Simulation summary

[DFT (r2SCAN)] tantalum nitride (P-6m2, #187), B bound to the N vacancy, B next to 6 Ta, including the vacancy's formation, B taken from α-rhombohedral B, removed N referred to the pure element (remark: not checked against measurements): solution energy (without zero-point energy) = 3.00 eV
[scalar-relativistic Hartree-Fock] an isolated pair of neutral Sn and Sb atoms, lowest electronic state found, head-on collision, by centre-of-mass energy (remark: not checked against measurements): distance of closest approach (at 1000 eV) = 0.735 Å, distance of closest approach (at 3000 eV) = 0.530 Å
[DFT (r2SCAN)] a-InGaZnO4 (cooling rate 3 K/ps), O atom (bonded to 1 In, 1 Ga and 1 Zn; 2.98 Å from the defect) at an O vacancy (charge 0; the missing O was bonded to 1 In, 1 Ga and 2 Zn; nearest metals Ga at 1.6 Å, Zn at 1.9 Å, Zn at 2.5 Å, In at 2.5 Å and Ga at 3.5 Å) (remark: such values missed their lab check; a learned potential made the glass): quadrupole coupling C_Q of ¹⁷O = 4.92 MHz, field-gradient asymmetry η = 0.80
[r2SCAN+rVV10] a shorted capacitor of polar (Pca21) Hf0.5Zr0.5O2 (001) between W(110) electrodes, 8 cation planes thick, ordered alloy, at -2% biaxial strain, bcc W strained to fit the film, abrupt single-domain model, polarization counted from cubic fluorite (remark: not checked against measurements): out-of-plane polarization in the film's middle as a share of the bulk's = 104 %
[PBE0-D3(BJ)//ωB97X-D3(BJ)] gas-phase dissociative electron attachment e⁻ + Hmmp → CH3OCH2C(CH3)2⁻ (as loosely held pieces) + OH, parent molecule: 1-methoxy-2-methyl-2-propanol (remark: not checked against measurements): thermochemical threshold energy at 0 K = 3.01 eV
[r2SCAN+rVV10//rev-vdW-DF2] dinickel silicide(111) slab (Pnma, #62), outer planes as cut: Ni/Ni/Ni/Ni at depths of 0.0/0.1/0.3/0.4 Å, axes: 5.0 × 3.7 × 7.0 Å (remark: not checked against measurements): surface energy (at mid-range chemical potentials) = 2.76 J/m²
[r2SCAN+rVV10] polar orthorhombic (Pca21) Hf0.5Zr0.5O2 with Ca on 6.25% of the cation sites and compensating vacancies on 3.12% of the O sites, (111) film at +2% biaxial strain, one quasi-random Hf15Zr15Ca2O62 cell, single domain, axis 1 the long one and 3 along the polarization as counted from fluorite (remark: not checked against measurements): elastic constant C44 = 73 GPa, elastic constant C55 = 57 GPa, elastic constant C66 = 86 GPa
[r2SCAN ΔSCF on r2SCAN+rVV10 geometries] AlN(0001) with its top Al layer fully capped by NH2 and NH3 in a 3:1 ratio, F atom (in C4HF5; bonded to C; F-C 1.39 Å; one of 3 alike) of reacted hexafluorobutadiene (split into C4HF5 (with H from the slab, on N) and F (with no bond to the surface)), coverage 1.00 per nm² (remark: not checked against measurements; the slab has an unscreened polarization field; other products may be lower): core-level F 1s binding-energy shift (relative to F bonded to C in gaseous C4F6, 1.31 Å from its heavy neighbour) = -4.59 eV, initial-state part of the F 1s shift (relative to F bonded to C in gaseous C4F6, 1.31 Å from its heavy neighbour) = -3.09 eV, final-state (screening) part of the F 1s shift (relative to F bonded to C in gaseous C4F6, 1.31 Å from its heavy neighbour) = -1.50 eV
[HSE06 (partly with r2SCAN force constants) + T-matrix and Boltzmann transport] C (Fd-3m), interstitial N, charge +1, no free-carrier scattering, 1e20 defects/cm³ (remark: the same calculation in r2SCAN missed its lab check on dopants that give free carriers; from a small supercell, whose images affect the defect strongly): lattice thermal conductivity at 300 K (with only the defect's force-constant change, as if it had no mass) = 614 W/(m K)
[HSE06 on r2SCAN geometries] amorphous In-Ga-Zn oxide (In:Ga:Zn = 4:2:3), O atom (bonded to 2 In and 1 Zn; 3.42 Å from the defect) at interstitial H (charge -1; as H on metal; nearest metals In at 1.8 Å, In at 2.2 Å, Zn at 2.4 Å, In at 2.5 Å and In at 3.1 Å) (remark: such values missed their lab check; a learned potential made the glass; usually not the lowest form at this charge): quadrupole coupling C_Q of ¹⁷O = 5.21 MHz
[DFT (PBEsol)] interstitial N in a stack of amorphous SiO2 between TiN(001) electrodes with 1.7 more O per nm², 2.0 Å from the electrode's outer plane at interface 1, 8.6×10¹³ per cm² (remark: one site in one model; another form of the defect shifts it differently; only its sign was checked against measurements): shift of the electron barrier (positive if the effective work function rises) = 0.22 eV
[r2SCAN+rVV10//rev-vdW-DF2] the reaction ZnCl* + H* → Zn* + HCl* on Co(0001) (remark: this method puts whole depositions too far uphill): reaction energy (each species adsorbed separately) = 1.79 eV
[PBE0-D3(BJ)/SMD//B3LYP-D4] Si–N hydrolysis (cluster: Si(CH3)(NH2)2-NHSiH3, model for: SiCN, reagent and solvent: water), 3 further explicit waters, in pure water, associative path (remark: this method missed its lab check; in ωB97M-V/SMD it lies below a neighboring minimum, so is no barrier from that side): Gibbs energy of the third transition state relative to the separated reactants (H transfer, 25 °C) = 22.3 kJ/mol
[PBE0-D3(BJ)//ωB97X-D3(BJ)] post-reactive complex in the gas-phase abstraction reaction of MoCl4 with SiH3 to give MoCl3 and SiH3Cl, quartet (remark: not checked against measurements): enthalpy at 298 K relative to the separated reactants = -128.3 kJ/mol
[HSE06-D3//r2SCAN+rVV10] AlCl3 on a fluorinated bixbyite In2O3(111) slab with 3.4 F in bridging sites per nm², coverage 0.56 per nm², intact (remark: not checked against measurements; counts from the monomer, though the vapour can be largely dimers; a bond of the surface opens): adsorption energy (negative if bound) = -2.98 eV
[r2SCAN + T-matrix and Boltzmann transport] 4H-silicon carbide, tungsten dopant on a carbon site, 4H polytype, hexagonal (h) C site, neutral, W relaxed off the site, like an interstitial beside a vacancy, 1e20 defects/cm³ (remark: this method missed its lab check): lattice thermal conductivity at 300 K (perpendicular to c) = 103 W/(m K), lattice thermal conductivity at 300 K (along c) = 95.9 W/(m K)